DFT results

diamond-cubic Ge, O–As defect pair (Oᵢ–As_{Ge}), q=+1, site symmetry C1, expt. lattice by r2SCAN meta-GGA -> mean distance from O to 2 Ge neighbours (for the defect's O, 64-site cell, one k-point) 1.774 Å, net spin moment 0 μB